Computed values

Q: What does HSE06+SOC give for p-type conduction in monoclinic Na$_3$SbO$_4$ (sodium orthoantimonate) [P2/c] (remark: The holes are so heavy that they may hop rather than move in bands, which the calculation assumes)?
A: The Seebeck coefficient at 900 K (doping 1e+18 per cm³) is 874 μV/K, the Seebeck coefficient at 900 K (doping 1e+19 per cm³) is 676 μV/K, the Seebeck coefficient at 900 K (doping 1e+20 per cm³) is 477 μV/K and the Seebeck coefficient at 900 K (doping 1e+21 per cm³) is 278 μV/K.

Task: estimate the r2SCAN+SOC result for electrons in Cu2SnSe2S [Cmc21] (remark: The undoped crystal's own electrons and holes change the coefficient by 10 μV/K or more up to 10¹⁸ per cm³ at 300 K, up to 10¹⁹ at 600 K and up to 10²⁰ at 900 K, and the second set's often at heavier doping and lower temperature too. Those values hang on the gap, and on giving electrons and holes the same relaxation time. r2SCAN usually makes a gap too narrow. HSE06 gives these bands a gap of 0.43 eV).
Answer: Seebeck coefficient at 900 K (doping 1e+18 per cm³) -70 μV/K, Seebeck coefficient at 900 K (doping 1e+19 per cm³) -82 μV/K, Seebeck coefficient at 900 K (doping 1e+20 per cm³) -146 μV/K and Seebeck coefficient at 900 K (doping 1e+21 per cm³) -100 μV/K

Task: estimate the HSE06+SOC result for p-type conduction in trigonal SrMg$_2$N$_2$ [P$\bar{3}$m1].
Answer: Seebeck coefficient at 900 K (doping 1e+18 per cm³) 829 μV/K, Seebeck coefficient at 900 K (doping 1e+19 per cm³) 630 μV/K, Seebeck coefficient at 900 K (doping 1e+20 per cm³) 433 μV/K and Seebeck coefficient at 900 K (doping 1e+21 per cm³) 242 μV/K

Task: estimate the r2SCAN+SOC result for p-type conduction in orthorhombic Na$_2$Ca$_2$(CO$_3$)$_3$ [Amm2].
Answer: Seebeck coefficient at 900 K (doping 1e+18 per cm³) 776 μV/K, Seebeck coefficient at 900 K (doping 1e+19 per cm³) 577 μV/K, Seebeck coefficient at 900 K (doping 1e+20 per cm³) 379 μV/K and Seebeck coefficient at 900 K (doping 1e+21 per cm³) 185 μV/K

Q: What does HSE06+SOC give for p-type conduction in orthorhombic BaAl$_4$O$_7$ [Pnma] (remark: The holes are so heavy that they may hop rather than move in bands, which the calculation assumes)?
A: The Seebeck coefficient at 900 K (doping 1e+18 per cm³) is 850 μV/K, the Seebeck coefficient at 900 K (doping 1e+19 per cm³) is 652 μV/K, the Seebeck coefficient at 900 K (doping 1e+20 per cm³) is 453 μV/K and the Seebeck coefficient at 900 K (doping 1e+21 per cm³) is 254 μV/K.

Task: estimate the HSE06+SOC result for electron transport in hexagonal InS (indium monosulfide) [P6$_3$/mmc].
Answer: Seebeck coefficient at 900 K (doping 1e+18 per cm³) -437 μV/K, Seebeck coefficient at 900 K (doping 1e+19 per cm³) -248 μV/K and Seebeck coefficient at 900 K (doping 1e+20 per cm³) -122 μV/K

Q: What does HSE06+SOC give for electron transport in orthorhombic HfNBr (hafnium nitride bromide) [Pmmn]?
A: The Seebeck coefficient at 900 K (doping 1e+18 per cm³) is -590 μV/K, the Seebeck coefficient at 900 K (doping 1e+19 per cm³) is -391 μV/K, the Seebeck coefficient at 900 K (doping 1e+20 per cm³) is -194 μV/K and the Seebeck coefficient at 900 K (doping 1e+21 per cm³) is -38 μV/K.

Q: What does r2SCAN+SOC give for electrons in Li2TaNbO6 [R3]?
A: The Seebeck coefficient at 900 K (doping 1e+18 per cm³) is -840 μV/K, the Seebeck coefficient at 900 K (doping 1e+19 per cm³) is -642 μV/K, the Seebeck coefficient at 900 K (doping 1e+20 per cm³) is -443 μV/K and the Seebeck coefficient at 900 K (doping 1e+21 per cm³) is -246 μV/K.

Task: estimate the r2SCAN+SOC result for electrons in BiInSe3 [Cmc21] (remark: The undoped crystal's own electrons and holes change the coefficient by 10 μV/K or more up to 10¹⁸ per cm³ at 900 K, and the second set's often at heavier doping and lower temperature too. Those values hang on the gap, and on giving electrons and holes the same relaxation time. r2SCAN usually makes a gap too narrow. HSE06 gives these bands a gap of 1.15 eV).
Answer: Seebeck coefficient at 900 K (doping 1e+18 per cm³) -548 μV/K, Seebeck coefficient at 900 K (doping 1e+19 per cm³) -395 μV/K, Seebeck coefficient at 900 K (doping 1e+20 per cm³) -230 μV/K and Seebeck coefficient at 900 K (doping 1e+21 per cm³) -115 μV/K

Q: What does r2SCAN+SOC give for electron transport in orthorhombic SrBiO$_2$I [Cmcm]?
A: The Seebeck coefficient at 900 K (doping 1e+18 per cm³) is -689 μV/K, the Seebeck coefficient at 900 K (doping 1e+19 per cm³) is -490 μV/K, the Seebeck coefficient at 900 K (doping 1e+20 per cm³) is -293 μV/K and the Seebeck coefficient at 900 K (doping 1e+21 per cm³) is -109 μV/K.

Q: What does r2SCAN+SOC give for electron transport in monoclinic TiGeTe$_6$ [C2/m] (remark: The undoped crystal's own electrons and holes change the coefficient by 10 μV/K or more up to 10¹⁹ per cm³ at 600 K and up to 10²⁰ at 900 K, and the second set's often at heavier doping and lower temperature too. Those values hang on the gap, and on giving electrons and holes the same relaxation time. r2SCAN usually makes a gap too narrow. HSE06 gives these bands a gap of 0.48 eV)?
A: The Seebeck coefficient at 900 K (doping 1e+18 per cm³) is -17 μV/K, the Seebeck coefficient at 900 K (doping 1e+19 per cm³) is -66 μV/K, the Seebeck coefficient at 900 K (doping 1e+20 per cm³) is -217 μV/K and the Seebeck coefficient at 900 K (doping 1e+21 per cm³) is -80 μV/K.

Q: What does r2SCAN+SOC give for electron transport in monoclinic Sr$_2$NbN$_3$ [C2/c]?
A: The Seebeck coefficient at 900 K (doping 1e+18 per cm³) is -793 μV/K, the Seebeck coefficient at 900 K (doping 1e+19 per cm³) is -595 μV/K, the Seebeck coefficient at 900 K (doping 1e+20 per cm³) is -396 μV/K and the Seebeck coefficient at 900 K (doping 1e+21 per cm³) is -198 μV/K.